At the LAK on r2SCAN geometries level, an H that isn't a hydroxyl's at an O vacancy holding one H (charge 0; with one electron trapped on metals) in amorphous Ga-Zn-O with Ga:Zn = 1:1 (remark: not checked against measurements; a learned potential made the glass; such forms are almost never the stable ones; some sites may ionize in a larger cell; some sites aren't minima in HSE06) shows an isotropic ¹H hyperfine coupling (mean over the 12 sites where it's bonded to 1 Ga and 1 Zn) of 67 MHz and an isotropic ¹H hyperfine coupling (mean over the 9 sites where it's bonded to 2 Zn) of 56 MHz.
At the r2SCAN+rVV10 level, polar orthorhombic (Pca21) HfO2 with Sc on 6.25% of the cation sites and Mo on 3.12% of the cation sites (stress-free, one quasi-random Hf29Sc2MoO64 cell, uniform polarization reversal through the tetragonal structure) shows a volume per cation site (at the transition state) of 33.17 Å³ and a calculated band gap (at the transition state) of 2.47 eV.